DFT results

MnFe4B2P (space group Fmmm), Re substituting for Mn, 1 in 4
functional: PBEsol
lattice constant a: 7.729 Å
lattice constant b: 7.739 Å
lattice constant c: 10.04 Å
mean distance from the doped site to its 4 nearest neighbours: 2.219 Å
change in volume per atom: 1.527 %

Cs3RbCd2Sn2Te8 (space group P222)
functional: r2SCAN
formation energy: -0.82 eV/atom

CuCoSnS4 (space group Imma)
functional: DD-r2SCANH
calculated widest gap near the Fermi level: 1.118 eV
calculated gap between filled and empty levels: 1.118 eV

Au₁₂InSi (space group R-3, No. 148)
functional: PBEsol
formation energy: 0.00 eV/atom

RuFeIr₃, (001) thin film, slab thickness of about 10 Å, surface indexed in the ordered cell
functional: PBEsol+DMFT
largest lasting moment of a d shell in the paramagnet: 1.109 μB
largest instantaneous moment of a d shell: 2.148 μB
mass enhancement of the quasiparticles: 1.571

V₃CrAl₅ (space group Imm2, No. 44)
functional: PBEsol
density: 4.505 g/cm³
mean distance to the nearest neighbour: 2.622 Å
lattice constant a: 3.588 Å
lattice constant b: 8.320 Å
lattice constant c: 8.390 Å
mean distance from V to its 12 nearest neighbours: 2.699 Å

CoSn₂ (space group I4/mcm, No. 140), Ti incorporated on the Sn sublattice, 1 out of 16
functional: PBEsol
density of states within about 0.4 eV of the Fermi level: 0.578 states/eV per atom

La3Cu4P4O2 (space group I4/mmm)
functional: MACE-MPA-0 (machine-learned potential)
volume: 16.7 Å³/atom

EuGa (space group C2/m), (001) surface, 5.2 Å film
functional: HISS
work function: 2.54 eV

YCo₄Al (space group P-6m2, No. 187), Pt incorporated on the Co sublattice (6-fold site), 1 out of 24
functional: WC
remark: doubtful: it includes the strain energy of another functional's geometry
substitution energy: -0.76 eV

MnFeAs (space group F-43m, No. 216), (110) slab, 3.8 Å thick
functional: PBEsol
remark: doubtful
mean distance to the nearest neighbour: 2.212 Å
distance between the film's outermost nuclei: 2.123 Å
shortest distance between two atoms: 2.158 Å

Sc₄ZrRh₅ (space group P4/mmm, No. 123), (110) slab, 4.5 Å thick
functional: HSE06
calculated band gap: 0.00 eV

CaAg2Se2 (space group P-3m1)
functional: HSE06
lattice constant a: 4.362 Å
lattice constant c: 7.087 Å
density: 5.883 g/cm³
mean distance to the nearest neighbour: 2.795 Å
shortest distance between two atoms: 2.747 Å

Sr₂Sc₂Ag₂Te₃Se₃ (space group Amm2, No. 38)
functional: HSE06
remark: doubtful: it includes the strain energy of another functional's geometry
energy of mixing from SrScAgTe3 and SrScAgSe3 in the Cmcm structure: 16.31 meV/atom

chalcopyrite CdGeP2 (space group I-42d), Si substituting for P, 6.25% Si
functional: PBEsol
remark: doubtful
net spin moment of the cell: 0.403 μB
largest spin moment on one atom: 0.082 μB

ZrTiN (space group Pmn2₁, No. 31)
functional: r2SCAN
density of states within about 0.4 eV of the Fermi level: 0.489 states/eV per atom

Co₂Ni₂Cu, (10-10) thin film, slab thickness of about 8 Å, surface indexed in the ordered cell
functional: PBEsol
density of states within about 0.2 eV of the Fermi level: 1.097 states/eV per atom
spin polarisation near the Fermi level: -67.63 %
largest spin moment on one atom: 1.925 μB

inverse spinel NiAl₂O₄ (space group Imma, No. 74), neutral Li interstitial defect, supercell of 28 atoms
functional: HSE06
calculated widest gap near the Fermi level: 3.620 eV
calculated gap between filled and empty levels: 3.620 eV
net spin moment of the cell: 7 μB
largest spin moment on one atom: 1.688 μB
experiment: undoped NiAl2O4 (spinel, Fd-3m): optical gap = 3.34 eV (ceramic, 298 K, UV-Vis absorption)

LaRhNP (space group P4/nmm), (100) surface, 7.8 Å film
functional: PBEsol
calculated band gap: 0.00 eV

BaCa₃Ge₂ (space group Pmc2₁, No. 26), (010) slab, 9.0 Å thick
functional: HISS+SOC
calculated smallest direct gap: 0.606 eV

CaMg₂Cu₂ (space group I4/mmm, No. 139)
functional: HSE06
density of states within about 0.4 eV of the Fermi level: 0.386 states/eV per atom

SrCaAuAg (space group F-43m)
functional: r2SCAN
bulk modulus: 42 GPa

Zn₂GaPN₄ (space group I-4, No. 82)
functional: PET-MAD-S 1.6 (machine-learned potential)
shear modulus (Hill average): 107.6 GPa
Young's modulus (Hill average): 271.4 GPa
elastic constant C11: 282.2 GPa
elastic constant C12: 134.7 GPa
elastic constant C13: 149.0 GPa
elastic constant C33: 269.9 GPa

Ba3CaF8 (space group I4/mmm), neutral Ba vacancy (site 1 of 2), 24-atom cell, from the pure elements
functional: GAM
formation energy: 12.86 eV